Within r2SCAN+rVV10, Bi₂InSe₄I (R3m) is found to have a mh* along the heaviest direction of 13.13 m_e, a separation ΔE between the top valence band and the next lower band at the hole band edge of 0.45 eV, a closest approach in energy of the next band to the lowest conduction band in the vicinity of the CBM of 0.52 eV, a minimum VB1–VB2 splitting over states near the VBM of 0.39 eV and an average in-plane hole effective mass of 1.36 m_e.
Within optB86b-vdW, Sn₂Sb₂PoTe₄ (P3̄m1) is found to have a volume of 32.8 Å³ per atom.
NaCuTe2 (P4/nmm) was studied in r2SCAN+rVV10, from the optical spectrum, where its plasma frequency of the Drude term equals 5.35 eV.
Within DFT (r2SCAN), AlB2-type titanium diboride is found to have a width of the hyperbolic energy window of 0.00 eV, a CIE 1976 a,b chroma of 5, a lightness index L* of 79, a color coordinate a* of 0.00, a yellowness (b*) of 5 and a smallest principal value of ħω_p of 3.55 eV.